crystal  symmetry  functional  result
AlGaSb$_{2}$  Cm, No. 8  PBE  d$_{min}$(Al–first shell) 2.808 Å
Al$_{3}$GaSc$_{2}$N$_{6}$  Cm, No. 8  PBEsol  d$_{min}$(Al–first shell) 1.847 Å; maximum distance from Al to its first-shell neighbors 1.983 Å
AlB$_{4}$N$_{5}$  Cm, No. 8  rev-vdW-DF2  d$_{min}$(Al–first shell) 1.726 Å; maximum distance from Al to its first-shell neighbors 1.845 Å